r2SCAN predicts that Ga2Pt2MgCa (No. 164) has a V_zz at the Pt nucleus of 16.0 ×10²¹ V/m² and a (V_xx − V_yy)/V_zz at the Pt site of 0.00.
r2SCAN gives Ga2Zn2Au2Ca (No. 166) a V_zz at the Au nucleus of 10.7 ×10²¹ V/m², a (V_xx − V_yy)/V_zz at the Au site of 0.00, a magnitude of the Au quadrupole coupling constant of 142 MHz and a highest ν_NQR(Au) of 70.9 MHz.
r2SCAN gives Pt2Co3Nb2 (No. 12) a V_zz at the Pt nucleus of -6.03 ×10²¹ V/m² and a (V_xx − V_yy)/V_zz at the Pt site of 0.02.
r2SCAN predicts that AuY3N (No. 63) has a V_zz at the Au nucleus of 32.1 ×10²¹ V/m², a (V_xx − V_yy)/V_zz at the Au site of 0.12, a magnitude of the Au quadrupole coupling constant of 425 MHz and a highest ν_NQR(Au) of 213 MHz.
r2SCAN gives EuMnOsP2 (I-4m2) a V_zz at the Os nucleus of 9.27 ×10²¹ V/m², a (V_xx − V_yy)/V_zz at the Os site of 0.33, a magnitude of the Os quadrupole coupling constant of 193 MHz and a highest ν_NQR(Os) of 98.2 MHz.
r2SCAN predicts that Sn6Au3Pt (No. 14) has a V_zz at the Pt nucleus of 10.7 ×10²¹ V/m² and a (V_xx − V_yy)/V_zz at the Pt site of 0.26.
r2SCAN predicts that Cu4PtSc5 (No. 123) has a V_zz at the Pt nucleus of -7.81 ×10²¹ V/m² and a (V_xx − V_yy)/V_zz at the Pt site of 0.00.
r2SCAN predicts that Zn2Ir4FeGe (No. 123) has a V_zz at the Ir nucleus of 4.67 ×10²¹ V/m², a (V_xx − V_yy)/V_zz at the Ir site of 0.55, a magnitude of the Ir quadrupole coupling constant of 92.1 MHz and a highest ν_NQR(Ir) of 48.3 MHz.